Computed values

According to r2SCAN+rVV10, one CO molecule in amorphous silicon oxycarbide with 9% C and no H (modelled as Si42C10O64) (at one cell's lowest site, centred 3.41 Å from the nearest atom of the undisturbed glass, closest contact O to O 3.17 Å, at rest) (remark: the glass is a bond-switching model; for the intact gas, which may also react with the glass) has a highest harmonic frequency from the guest-only partial Hessian of 2190 cm-1, a 2nd highest harmonic eigenfrequency of the guest with the glass immobilised of 140 cm-1, a 3rd highest harmonic frequency of the guest (host atoms fixed) of 120 cm-1, an ω_harm of the guest (4th highest mode, fixed host) of 70 cm-1 and an ω_harm of the guest (5th highest mode, fixed host) of 50 cm-1.

According to DD-PBE0 + transition-state theory with r2SCAN prefactors, an O vacancy in amorphous In-Ga-Zn oxide (In:Ga:Zn = 5:1:6) (162-atom sample no. 6) (remark: a learned potential made the glass; not checked against measurements) has a log10 D (cm²/s) at 100 °C, E_F at the CBM, with trapping in charge state 0 of -15.8, a log10 D (cm²/s) at 200 °C, E_F at the CBM, with trapping in charge state 0 of -12.5, a log10 D (cm²/s) at 300 °C, E_F at the CBM, with trapping in charge state 0 of -10.3 and a log10 D (cm²/s) at 400 °C, E_F at the CBM, with trapping in charge state 0 of -8.8.

According to HSE06 hybrid DFT, interstitial Ti (Tiᵢ) in monoclinic hafnium dioxide (net spin 0 μB at charge 0 and 1 μB at charge -1) (remark: the spin is unsure; a lower electronic state was found; such values missed their lab check) has a lattice relaxation energy in charge state 0, starting from the relaxed structure of charge state -1 of 0.83 eV, a Huang–Rhys factor on the q = 0 potential energy surface, starting from the q = -1 structure of 40, an effective phonon energy ħΩ in charge state 0, along the 0/-1 configuration coordinate of 15 meV and an effective phonon energy ħΩ in charge state -1, along the 0/-1 configuration coordinate of 22 meV.

According to r2SCAN+rVV10, the reaction Si-N + HBr → Si-Br + H-N of one molecule with one Si-N bond in a-SiN:H with 20 at.% H (Si₄₄N₆₂H₂₆ model) (at one 1.74 Å bond picked as typical, with the attacked Si bonded to 4 N, and the leaving N to 3 Si at angles of 116° and 126° to the bond) (remark: the glass is a bond-switching model; the molecule splits at another bond first) has a zero-point vibrational energy correction to the reaction energy (isolated molecule and bare glass as reactants) of 0.16 eV.

According to rev-vdW-DF2, the reaction Ti(N(CH3)2)2(NH)* → Ti(N(CH3)2)(NH)* + N(CH3)2* on N/Ti-terminated TiN(100) (remark: this method missed its lab check) has an activation barrier relative to the adsorbed reactant of 1.84 eV.

At the ωB97M-V//ωB97X-D3(BJ) level, gaseous MoI3 (name: molybdenum triiodide) shows a molybdenum 4d content of the orbital vacated by vertical electron removal of 60 %, an iodine 5p content of the orbital vacated by vertical electron removal of 39 % and a r.m.s. radius of the orbital that loses an electron on vertical ionisation of 1.9 Å.

At the LAK + Boltzmann transport with a constant mean free path level, Pd3Bi2S2 (I213) (r2SCAN structure) (remark: the same calculation in r2SCAN missed its lab check) shows an ordinary Hall coefficient R_0 in the weak-field limit at 295 K (negative for electron-like carriers) of 4.56 ×10⁻¹⁰ m³/C.

At the LAK level, Sr3Al2Si2 (Immm) (r2SCAN structure, axes a < b < c) shows a product of bulk resistivity and electron mean free path for current along a, with constant mean free path of 25.8 ×10⁻¹⁶ Ω m², a product of bulk resistivity and electron mean free path for current along b, with constant mean free path of 36.9 ×10⁻¹⁶ Ω m², a resistivity–mean free path product for transport along c, constant-λ approximation of 546 ×10⁻¹⁶ Ω m² and a ρ·λ (constant-MFP model, with ρ taken as 3/Tr σ) of 44.3 ×10⁻¹⁶ Ω m².

According to PBEsol with a finer k-mesh on r2SCAN+rVV10 geometries, an orthorhombic (Pca2_1) Hf₀.₅Zr₀.₅O₂(111) ferroelectric capacitor with Ru(0001) electrodes at zero bias (6 cation planes thick, ordered alloy, hcp Ru strained to fit the film, abrupt single-domain model, polarization counted from cubic fluorite, polarized from bottom to top, with one O vacancy in the outermost layer at the top interface, one per 45 Å², neutral cell) (remark: not checked against measurements) has a vacancy formation energy E_f (O₂ reference at 0 K, no correction) of 3.77 eV.

At the r2SCAN+rVV10 level, an unsupported 12-cation-layer Hf₀.₅Zr₀.₅O₂ (110) slab cleaved from the monoclinic P21/c phase (Hf and Zr in alternate planes, bare) (remark: not checked against measurements) shows a cation sublattice layer spacing L1–L2 (L1 at the face with the higher vacuum level E_vac) of 1.263 Å, a cation sublattice layer spacing L2–L3 (L1 at the face with the higher vacuum level E_vac) of 2.261 Å, a cation sublattice layer spacing L3–L4 (L1 at the face with the higher vacuum level E_vac) of 1.446 Å, a cation sublattice layer spacing L4–L5 (L1 at the face with the higher vacuum level E_vac) of 2.145 Å, a cation sublattice layer spacing L5–L6 (L1 at the face with the higher vacuum level E_vac) of 1.495 Å and a cation sublattice layer spacing L6–L7 (L1 at the face with the higher vacuum level E_vac) of 2.124 Å.

At the r2SCAN-D4/SMD//B3LYP-D4 level, the Si-N bond-breaking reaction in wet etching of silicon nitride (modeled as a Si(NH₂)₃-NHSiH₃ cluster) by aqueous OH⁻ with N(CH₃)₄⁺ (3 further explicit waters, etchant at 1 mol/L, its parts already together, associative path) (remark: this method missed its lab check; ωB97M-V's Si-N barriers are far below those from measured etch rates) shows a ΔG‡(25 °C, largest rise from reactants or any earlier minimum) of 69.3 kJ/mol and a log₁₀(k_TST/s⁻¹) per bond (25 °C, [preassociated etchant] = 1 M) of 0.6.

At the HSE06 ΔSCF on r2SCAN geometries level, substitutional Sb paired with substitutional Zn (SbSi–ZnSi) in diamond cubic silicon (Fd3̄m, no. 227) (charge -1, atom: Zn with 3 Si at 2.32 Å and 1 Sb at 2.57 Å, part of the defect) (remark: such values missed their lab check, which had only other elements; one k-point can split like atoms by about 0.3 eV) shows a Zn 2p core-level shift with respect to Zn_Si in the -2 charge state of 0.57 eV.